Computed values

slab model of the orthorhombic Pca21 ZrO$_{2}$ (110) surface (free-standing, 8 cation layers), bulk P ∥ c, 2×1 cell, adsorbate-free by r²SCAN+rVV10 (remark: not checked against measurements) → cation interlayer distance d_1,2, counted from the surface and averaged over the two sides of the slab 1.324 Å, cation interlayer distance d_2,3, counted from the surface and averaged over the two sides of the slab 2.216 Å, cation interlayer distance d_3,4, counted from the surface and averaged over the two sides of the slab 1.510 Å, cation interlayer distance d_4,5, counted from the surface and averaged over the two sides of the slab 2.123 Å
unsupported 6-cation-layer HfO$_{2}$ (100) slab cleaved from the monoclinic P21/c phase, 1 O adsorbed as peroxide per 27 Å² cell on each surface by r²SCAN+rVV10 (remark: not checked against measurements) → cation interlayer distance d_1,2, counted from the higher-vacuum-level face 2.200 Å, cation interlayer distance d_2,3, counted from the higher-vacuum-level face 2.782 Å, cation interlayer distance d_3,4, counted from the higher-vacuum-level face 2.234 Å, cation interlayer distance d_4,5, counted from the higher-vacuum-level face 2.785 Å, cation interlayer distance d_5,6, counted from the higher-vacuum-level face 2.205 Å
a free-standing (001) film of 4 cation layers cut from non-polar orthorhombic (Pbcn) Hf0.5Zr0.5O2, indexed on a 5.0 × 5.7 × 5.2 Å cell, Hf and Zr in alternate planes, bare by r²SCAN+rVV10 (remark: not checked against measurements) → cation interlayer distance d_1,2, counted from the surface and averaged over the two sides of the slab 2.552 Å, cation interlayer distance d_2,3, counted from the surface and averaged over the two sides of the slab 2.665 Å